Task: estimate the r²SCAN+rVV10 result for the reaction Si-OH + CH3OH → Si-OCH3 + H2O of one molecule with one Si-OH bond in non-crystalline SiO$_{2}$ with 1 mol of OH per 6 mol of Si (simulation cell Si$_{36}$O$_{75}$H$_{6}$) (at one 1.61 Å bond picked as typical, with the attacked Si bonded to 4 O, and the leaving O to 1 H and 1 Si at an angle of 122° to the bond, with the molecule beside it, before it reacts) (remark: the glass is a bond-switching model).
Answer: distance from the attacked Si to the leaving O 1.61 Å, distance from the attacked Si to the molecule's O 5.30 Å, distance from the molecule's O to the transferred H 0.97 Å and distance from the leaving O to the transferred H 5.59 Å

Task: estimate the PBEsol ΔSCF on r²SCAN+rVV10 geometries result for a C atom (in C12H14Y; bonded to 3 C and Y; one of 2 alike) of the adsorbed product of the step O-H* + Y(MeCp)3 → O-Y(MeCp)2* + MeCpH on low-cristobalite SiO$_{2}$ (101) facet terminated by single silanols at 4.9/nm² (coverage 0.61 per nm²) (remark: its lab check passed, but had no case like this; the product may have lower forms).
Answer: core-level C 1s binding energy (from the vacuum level of the adsorbate-free surface, calibrated to one measured line) 289.56 eV

Q: What does PBEsol on rescaled r²SCAN geometries give for an added chlorine atom in amorphous W$_{2}$N (mean over cells, without zero-point energy) (remark: not checked against measurements; a cell of the glass isn't fully settled; the settled glass's own saddles weren't calculated, which makes the barrier unsure; an unconverged hop may be higher; the glass itself settled at a saddle, which makes this unsure; leaves out a cell with no converged saddle; for H in metallic glasses such barriers are mostly above the measured ones; a learned potential made the glass)?
A: The activation energy of permeation (per atom, from Cl2 gas) is 3.71 eV.

Q: What does DD-RSH-CAM give for Ir$_{\mathrm{Al}}$ in ordered Sc$_{0.125}$Al$_{0.875}$N [Cm, #8] (an ordered alloy, on the 2a site with 4 N neighbours at a mean 1.91 Å)?
A: The emission width at 300 K (electron capture at charge +1) is 0.62 eV.